DFT results

| Crystal | Symmetry | Case | Theory | Remark | Result |
|---|---|---|---|---|---|
| V2Sn2S7Se | P3m1 | -1% uniaxial strain along [11-20] | PET-OMat-S+D3(BJ) (machine-learned potential) | - | energy relative to the unstrained cell 0.633 meV/atom; uniaxial stress, positive in tension -1.050 GPa |
| ordered In₀.₇₅Al₀.₂₅N | R3m | -0.8% biaxial strain in the (0001) plane | CHGNet 0.3.0+D3(BJ) (machine-learned potential) | - | energy relative to the unstrained cell 1.062 meV/atom; mean in-plane stress, positive in tension -1.563 GPa |
| TiHfPbCaO₆ | I4̄ | +2% biaxial strain in the (110) plane, other dimensions held | PET-MAD-S 1.6+D3(BJ) (machine-learned potential) | - | energy relative to the unstrained cell 10.86 meV/atom; mean in-plane stress, positive in tension 6.254 GPa |
| monoclinic tungstia | P2₁/c | +2% uniaxial strain along [100] | PET-OMAD-S (machine-learned potential) | - | energy relative to the unstrained cell 2.143 meV/atom; uniaxial stress, positive in tension 1.730 GPa |
| Si₂GeN₄ | P2₁/m | -2% uniaxial strain along [100] | PBE | doubtful: it includes the strain energy of another functional's geometry | energy relative to the unstrained cell 8.392 meV/atom |
| cubic CsO4Cl | F-43m | +1% uniaxial strain along [110], other dimensions held | MACE-MPA-0+D3(BJ) (machine-learned potential) | - | energy relative to the unstrained cell 0.143 meV/atom; uniaxial stress, positive in tension 0.220 GPa |
| AgZr₃ | Pm3̄m | -0.5% biaxial strain in the (001) plane | MACE-MPA-0 (machine-learned potential) | - | energy relative to the unstrained cell 0.168 meV/atom; mean in-plane stress, positive in tension -0.258 GPa |
| Mo₃S₄Se₂ | - | sheet, +1% biaxial strain in its plane | SevenNet-0 (machine-learned potential) | - | energy relative to the unstrained cell 2.788 meV/atom; mean in-plane stress, positive in tension 1.446 N/m |
| ordered LiTa₀.₅Nb₀.₅O₃ | R3̄ | +3.6% biaxial strain in the (0001) plane | LDA | - | energy relative to the unstrained cell 20.27 meV/atom; mean in-plane stress, positive in tension 8.470 GPa |
| MoS2 | - | sheet, +1% uniaxial strain along a shortest lattice vector | LDA | - | energy relative to the unstrained cell 1.217 meV/atom; uniaxial stress, positive in tension 1.354 N/m |
| ordered ScGa₀.₅Al₀.₅O₃ | Cm | +2.4% biaxial strain in the (100) plane | PET-OMat-S (machine-learned potential) | - | energy relative to the unstrained cell 6.771 meV/atom; mean in-plane stress, positive in tension 3.944 GPa |
| Na₂SO | P31m | -2% biaxial strain in the (0001) plane | PBE | - | energy relative to the unstrained cell 3.352 meV/atom; mean in-plane stress, positive in tension -1.416 GPa |
| SnS₂ (stannic sulfide) | - | sheet, +4% uniaxial strain along a shortest lattice vector, other dimensions held | r2SCAN+D3(BJ) | - | energy relative to the unstrained cell 13.99 meV/atom; uniaxial stress, positive in tension 2.745 N/m |
| B₂NP | R3m | +2% biaxial strain in the (0001) plane, other dimensions held | GFN1-xTB (tight binding) | - | energy relative to the unstrained cell 10.82 meV/atom; mean in-plane stress, positive in tension 9.545 GPa |
| PbSbAsO₆ | P312 | +1.2% biaxial strain in the (0001) plane | PBEsol | - | energy relative to the unstrained cell 3.463 meV/atom; mean in-plane stress, positive in tension 3.420 GPa |
| Sc4InN5 | R-3m | +1.5% biaxial strain in the (0001) plane, other dimensions held | PBEsol | doubtful | energy relative to the unstrained cell 7.860 meV/atom |
| SiO₂ (silicon(IV) oxide) | Pccn | +2% biaxial strain in the (100) plane | optB88-vdW | - | energy relative to the unstrained cell 6.061 meV/atom; mean in-plane stress, positive in tension 3.561 GPa |
| AlIn₅P₄As₂ | Cm | +3% biaxial strain in the (001) plane, other dimensions held | PET-MAD-S 1.6 (machine-learned potential) | - | energy relative to the unstrained cell 21.08 meV/atom; mean in-plane stress, positive in tension 4.142 GPa |
| Ir7Ni | C2/m | +1.2% biaxial strain in the (100) plane | GFN1-xTB (tight binding) | - | energy relative to the unstrained cell 5.012 meV/atom; mean in-plane stress, positive in tension 3.682 GPa |
| ordered Al₀.₂Sc₀.₈N | R3̄m | -1% biaxial strain in the (0001) plane | PBE | - | energy relative to the unstrained cell 3.427 meV/atom; mean in-plane stress, positive in tension -5.138 GPa |
| ordered Hf₀.₅Ti₀.₅S₂ | P3̄m1 | -1% biaxial strain in the (0001) plane | optB88-vdW | - | energy relative to the unstrained cell 2.445 meV/atom; mean in-plane stress, positive in tension -1.742 GPa |
| ordered Ge₀.₅Si₀.₅O₂ | P2₁ | -3% uniaxial strain along [100] | PBEsol | - | energy relative to the unstrained cell 2.532 meV/atom; uniaxial stress, positive in tension -1.488 GPa |
| TiNbVN3 | P3m1 | -1.6% biaxial strain in the (11-20) plane | CHGNet 0.3.0 (machine-learned potential) | - | energy relative to the unstrained cell 5.714 meV/atom; mean in-plane stress, positive in tension -5.579 GPa |
| cubic perovskite strontium titanium trioxide | - | -4.5% biaxial strain in the (001) plane | WC | - | energy relative to the unstrained cell 69.39 meV/atom; mean in-plane stress, positive in tension -22.79 GPa |